Simulation summary

## V₂MoGe₆ (space group #21)
vdW-DF2 results
calculated band-gap energy: 0.00 eV

## Ru₂FeAl (space group #225), spins parallel
DFT-PBEsol results
atomic volume: 12.8 A^3/atom

## La4NiO8 (space group Cmmm)
CHGNet 0.3.0+D3(BJ) (machine-learned potential) results
atomic volume: 13.6 A^3/atom

## CdTiN2 (space group Pna21)
DFT-HSE06 results
calculated band-gap energy: 3.07 eV